Simulation summary

Task: estimate the TASK result for a near-interface V_Ga at the Al2O3/In0.5Ga0.5As(001) interface, As-terminated (5.4 Å deep in In0.5Ga0.5As at the lower interface 2, As-terminated In0.5Ga0.5As(001)/Al2O3, 4 As neighbours) (remark: one site in one model; shallow levels aren't counted; the defect moves or rebonds away from this site; includes a wider rearrangement of the stack).
Answer: most stable defect charge state with the Fermi energy at the valence-band maximum of In0.5Ga0.5As 1 e and stable charge state at the CBM of In0.5Ga0.5As -3 e